Calculated properties

C(111):H diamond, neutral S atom on C's site, 0.88 nm² cell; r2SCAN+rVV10 (remark: a carrier lies partly on the slab's underside; includes a rearrangement of the surface); Bader charge of the S atom in the second atomic layer: 0.27 e